DFT results

transition-state theory on optB88-vdW//r²SCAN+rVV10 gives the reaction [C5H7O2]* + WCl5 → Cl* + [C5H7O2]WCl4* at a full inhibitor layer of acetylacetone (enol) (bound by Hacac + OH* → C5H7O2* + H2O; 3.6 per nm²), less one molecule per cell, on non-crystalline Al2O3 with 7.2 surface OH groups per square nanometer (in-plane cell area 1.11 nm², pressure of the gas 10 Pa) (remark: not checked against measurements; a surface atom is drawn up, over an unknown barrier; from a constrained structure, not a true saddle; includes a rearrangement of the surface; one patch of a glass that a learned potential made; the product can fall back, so it assumes a further step that takes 1 s; the slab has a lower form; with estimated vibrations) a log₁₀ of the net reaction rate per surface site (s⁻¹) at 250 °C, side reactions ignored of 0.3, a log₁₀ of the net reaction rate per surface site (s⁻¹) at 400 °C, side reactions ignored of -2.9 and a log₁₀ of the net reaction rate per surface site (s⁻¹) at 550 °C, side reactions ignored of -4.9. transition-state theory on r²SCAN+rVV10 gives the reaction 2 C2H5S* → C4H10S* + S* at a full inhibitor layer of ethanethiol (bound by EtSH → C2H5S* + ½ H2; 5.0 per nm²) on bare (100) face of TiN (cell footprint 1.78 nm²) (remark: this method missed its lab check on layers' densities and losses; other bonds change too; the loss may only thin the layer; the product can fall back, so it assumes a further step that takes 1 s; the products may lie far above their lowest places; with estimated vibrations) a log₁₀ of the net reaction rate per surface site (s⁻¹) at 150 °C, side reactions ignored of -4.5, a log₁₀ of the net reaction rate per surface site (s⁻¹) at 250 °C, side reactions ignored of -1.4, a log₁₀ of the net reaction rate per surface site (s⁻¹) at 350 °C, side reactions ignored of -0.9 and a log₁₀ of the net reaction rate per surface site (s⁻¹) at 450 °C, side reactions ignored of -0.8. transition-state theory on rev-vdW-DF2//r²SCAN+rVV10 gives the reaction O-[C3H9Si]* + ZrCl4 → O-ZrCl3* + [C3H9Si]Cl at a full inhibitor layer of (dimethylamino)trimethylsilane (bound by SiMe3(NMe2) + H* → SiC3H9* + C2H7N; 2.5 per nm²), less one molecule per cell, on non-crystalline HfO2 with 6.7 surface OH groups per square nanometer (in-plane cell area 1.19 nm², pressure of the gas 10 Pa) (remark: not checked against measurements; one patch of a glass that a learned potential made; with estimated vibrations) a log₁₀ of the net reaction rate per surface site (s⁻¹) at 150 °C, side reactions ignored of -11.7, a log₁₀ of the net reaction rate per surface site (s⁻¹) at 250 °C, side reactions ignored of -7.0 and a log₁₀ of the net reaction rate per surface site (s⁻¹) at 350 °C, side reactions ignored of -4.3. transition-state theory on rev-vdW-DF2//r²SCAN+rVV10 gives the reaction Ru(EtCp)2 → Ru(EtCp)* + EtCp* (Ru(EtCp)2 = bis(ethylcyclopentadienyl)ruthenium) at a full inhibitor layer of (dimethylamino)trimethylsilane (bound by SiMe3(NMe2) → SiC5H14N* + ½ H2; 1.9 per nm²) on bare Cu(110) (1.08 nm² cell, gas at 10 Pa) (remark: not checked against measurements; a surface atom is drawn up, over an unknown barrier; from a constrained structure, not a true saddle; the final products' energy is unknown; the inhibitors move aside, over an unknown barrier; with estimated vibrations) a log₁₀ of the net reaction rate per surface site (s⁻¹) at 150 °C, side reactions ignored of -39.0, a log₁₀ of the net reaction rate per surface site (s⁻¹) at 250 °C, side reactions ignored of -31.7 and a log₁₀ of the net reaction rate per surface site (s⁻¹) at 350 °C, side reactions ignored of -26.7. transition-state theory on HSE06-D3(BJ)//r²SCAN+rVV10 predicts that the reaction [C2H5O]* + MoCl5 → Cl* + [C2H5O]MoCl4 at a full inhibitor layer of ethanol (bound by EtOH + OH* → C2H5O* + H2O; 3.4 per nm²), less one molecule per cell, on a-WO3 surface (4.1 OH nm⁻²) representing the native oxide of tungsten (in-plane cell area 1.46 nm², pressure of the gas 10 Pa) (remark: not checked against measurements; a higher saddle may lie on the way; a lower path may exist; an unconfirmed saddle; one patch of a glass that a learned potential made; with estimated vibrations) has a log₁₀ of the net reaction rate per surface site (s⁻¹) at 250 °C, side reactions ignored of -11.1, a log₁₀ of the net reaction rate per surface site (s⁻¹) at 400 °C, side reactions ignored of -8.8 and a log₁₀ of the net reaction rate per surface site (s⁻¹) at 550 °C, side reactions ignored of -7.3. transition-state theory on optB88-vdW//r²SCAN+rVV10 predicts that the reaction O-H* + NiCp2 → O-Ni(C5H5)* + CpH (NiCp2 = bis(cyclopentadienyl)nickel) on methylated amorphous SiO2 (a model of SiOCH), with 2.8 Si-CH3 and 1.4 OH per nm² (1.45 nm² cell, gas at 10 Pa) (remark: r2SCAN+rVV10 missed its lab check on sticking probabilities; its electronic state is in doubt; one patch of a glass that a learned potential made; the slab may have a lower form) has a log₁₀ of the net reaction rate per surface site (s⁻¹) at 150 °C, side reactions ignored of -0.5, a log₁₀ of the net reaction rate per surface site (s⁻¹) at 250 °C, side reactions ignored of -0.5, a log₁₀ of the net reaction rate per surface site (s⁻¹) at 350 °C, side reactions ignored of -0.5 and a log₁₀ of the net reaction rate per surface site (s⁻¹) at 450 °C, side reactions ignored of -0.4. transition-state theory on rev-vdW-DF2//r²SCAN+rVV10 predicts that the reaction [C4H9S]* + HfCl4 → Cl* + [C4H9S]HfCl3 at a full inhibitor layer of butanethiol (bound by BuSH → C4H9S* + ½ H2; 5.7 per nm²) on (0001) face of ruthenium with atomic oxygen adsorbed in one of every four hcp hollows (2×2 periodicity) (in-plane cell area 1.76 nm², pressure of the gas 10 Pa) (remark: not checked against measurements; from a constrained structure, not a true saddle; the top may be a constrained point on the way into the layer; with estimated vibrations) has a log₁₀ of the net reaction rate per surface site (s⁻¹) at 150 °C, side reactions ignored of -30.1, a log₁₀ of the net reaction rate per surface site (s⁻¹) at 250 °C, side reactions ignored of -24.5 and a log₁₀ of the net reaction rate per surface site (s⁻¹) at 350 °C, side reactions ignored of -20.6. transition-state theory on r²SCAN+rVV10 gives the reaction C6H5S* + H2 → PhSH + H* at a full inhibitor layer of benzenethiol (bound by PhSH → C6H5S* + ½ H2; 2.0 per nm²) on bare tungsten(110) (in-plane cell area 1.48 nm², pressure of the gas 10 Pa) (remark: this method missed its lab check on layers' densities and losses; a lower path may exist; the loss may only thin the layer; the products lie above the transition state) a log₁₀ of the net reaction rate per surface site (s⁻¹) at 150 °C, side reactions ignored of -42.9, a log₁₀ of the net reaction rate per surface site (s⁻¹) at 250 °C, side reactions ignored of -30.8, a log₁₀ of the net reaction rate per surface site (s⁻¹) at 350 °C, side reactions ignored of -23.2 and a log₁₀ of the net reaction rate per surface site (s⁻¹) at 450 °C, side reactions ignored of -18.7. transition-state theory on HSE06-D3(BJ)//r²SCAN+rVV10 predicts that the reaction Si-H* + HfCp(NMe2)3 → Si-Hf(C5H5)(NMe2)2* + HNMe2 (HfCp(NMe2)3 = (cyclopentadienyl)tris(dimethylamido)hafnium) on β-Si3N4(0001) with 6.0 Si-H and 6.0 NH per nm² (1.50 nm² cell, gas at 10 Pa) (remark: r2SCAN+rVV10 missed its lab check on sticking probabilities; a lower path may exist; with estimated vibrations) has a log₁₀ of the net reaction rate per surface site (s⁻¹) at 150 °C, side reactions ignored of -19.7, a log₁₀ of the net reaction rate per surface site (s⁻¹) at 250 °C, side reactions ignored of -17.0, a log₁₀ of the net reaction rate per surface site (s⁻¹) at 350 °C, side reactions ignored of -15.1 and a log₁₀ of the net reaction rate per surface site (s⁻¹) at 450 °C, side reactions ignored of -13.8. transition-state theory on r²SCAN+rVV10 gives the reaction O-H* + MoO2Cl2 → O-MoO2Cl* + HCl at a full inhibitor layer of (dimethylamino)trimethylsilane (bound by SiMe3(NMe2) + H* → SiC3H9* + C2H7N; 3.0 per nm²) on hydroxylated monoclinic ZrO2(-111), with 4.5 bridging OH per nm² (1.33 nm² cell, gas at 10 Pa) (remark: not checked against measurements; from a constrained structure, not a true saddle; the top may be a constrained point on the way into the layer; with estimated vibrations) a log₁₀ of the net reaction rate per surface site (s⁻¹) at 250 °C, side reactions ignored of -10.5, a log₁₀ of the net reaction rate per surface site (s⁻¹) at 400 °C, side reactions ignored of -8.5 and a log₁₀ of the net reaction rate per surface site (s⁻¹) at 550 °C, side reactions ignored of -7.2. transition-state theory on r²SCAN+rVV10 predicts that the reaction RuCp2 → Ru(C5H5)* + C5H5* (RuCp2 = bis(cyclopentadienyl)ruthenium) on bare Co(0001) (0.84 nm² cell, gas at 10 Pa) (remark: this method missed its lab check on sticking probabilities; a higher saddle may lie on the way; crowded by its periodic images; the adsorbed molecule has a nearly broken bond; the product can fall back, so it assumes a further step that takes 1 s) has a log₁₀ of the net reaction rate per surface site (s⁻¹) at 150 °C, side reactions ignored of 1.4, a log₁₀ of the net reaction rate per surface site (s⁻¹) at 250 °C, side reactions ignored of 3.4, a log₁₀ of the net reaction rate per surface site (s⁻¹) at 350 °C, side reactions ignored of 3.7 and a log₁₀ of the net reaction rate per surface site (s⁻¹) at 450 °C, side reactions ignored of 2.5. transition-state theory on r²SCAN+rVV10 gives the reaction Ru(dmbd)(CO)3 → Ru(dmbd)(CO)2* + CO (Ru(dmbd)(CO)3 = tricarbonyl(2,3-dimethylbutadiene)ruthenium) on hydroxylated hexagonal La2O3(0001) (10.0 OH/nm²) (in-plane cell area 1.20 nm², pressure of the gas 10 Pa) (remark: this method missed its lab check on sticking probabilities; a lower path may exist; the slab has a lower form; the surface has many forms, and lower ones may exist) a log₁₀ of the net reaction rate per surface site (s⁻¹) at 150 °C, side reactions ignored of -9.1, a log₁₀ of the net reaction rate per surface site (s⁻¹) at 250 °C, side reactions ignored of -7.6, a log₁₀ of the net reaction rate per surface site (s⁻¹) at 350 °C, side reactions ignored of -6.6 and a log₁₀ of the net reaction rate per surface site (s⁻¹) at 450 °C, side reactions ignored of -5.9. transition-state theory on HSE06-D3(BJ)//r²SCAN+rVV10 gives the reaction Ge2H6 → GeH2(GeH3)* + H* (opening one of the surface's Si-Si bonds) on (110)-oriented silicon terminated with one hydrogen per topmost surface atom (in-plane cell area 1.25 nm², pressure of the gas 10 Pa) (remark: r2SCAN+rVV10 missed its lab check on sticking probabilities; a higher saddle may lie on the way; other bonds change too; the product can fall back, so it assumes a further step that takes 1 s) a log₁₀ of the net reaction rate per surface site (s⁻¹) at 150 °C, side reactions ignored of -22.6, a log₁₀ of the net reaction rate per surface site (s⁻¹) at 250 °C, side reactions ignored of -18.2, a log₁₀ of the net reaction rate per surface site (s⁻¹) at 350 °C, side reactions ignored of -16.3 and a log₁₀ of the net reaction rate per surface site (s⁻¹) at 450 °C, side reactions ignored of -15.7.